Calculated properties

| Formula | Symmetry | Functional | Result |
|---|---|---|---|
| Sn2Ti2SSe7 | P3m1 | rev-vdW-DF2 | a 3.691 Å; ρ 5.344 g cm⁻³; mean NN distance 2.627 Å; min. Sn–1NN distance 2.698 Å; maximum first-shell Sn–neighbour separation r_max 2.700 Å |
| KNbO3 | Amm2 | optB88-vdW | calculated VBM–CBM gap 1.81 eV |
| NbSbO5 | Cc | GGA-PBE | a 13.10 Å; unit cell dimension b 4.890 Å; cell parameter along the c axis 5.515 Å; ρ 5.687 g cm⁻³; mean NN distance 1.926 Å; lattice angle β of the conventional cell 103.0 deg |
| InAlO3 | R-3c | SevenNet-l3i5 (machine-learned potential) | elastic constant C44 86.59 GPa; ν_H 0.341; polycrystalline longitudinal elastic wave velocity v_l 6.407 km s⁻¹; transverse sound velocity v_t of the polycrystalline aggregate 3.148 km s⁻¹; θ_D^el 484.4 K |